Calculated properties

formula & symmetry & case & method & result \\
\hline
orthorhombic Zn3MgS3Se & No. 38 & (001) biaxial strain, ε∥ = -3%, ε⊥ = 0 & DFT-PBEsol & lowest optical phonon at the zone centre (negative if imaginary) 53.84 cm⁻¹; mean electronic relative permittivity 5.853; long-wavelength refractive index (mean over directions) 2.419 \\
rhombohedral RbCO3 & No. 167 & - & DFT (LDA) & lowest optical phonon at the zone centre (negative if imaginary) 40.50 cm⁻¹ \\